DFT results

We ran rev-vdW-DF2//r2SCAN+rVV10 on the etch step (*O)2SiF2 + COF2(g) → (*O)SiF3 + *OCOF (COF2 breaking the Si-O back bond) on OH-terminated α-quartz SiO2(0001) (geminal silanols, 9.7 OH/nm²) (1.44 nm² supercell) (remark: not checked against measurements) and found that its E_ads of the reactant (negative if bound) is -0.35 eV and its E_rxn (product minus isolated reactants) is 0.79 eV. When the etch step (*Si)3SiBr + H2O(g) → (*Si)2SiBr(OH) + *SiH (H2O breaking the Si-Si back bond) on Br/Si(111) at a coverage of one Br on every top-layer Si atom (1.15 nm² supercell) is calculated with r2SCAN+rVV10 (remark: not checked against measurements), the E_ads of the reactant (negative if bound) is -0.08 eV and the E_rxn (product minus isolated reactants) is 0.73 eV.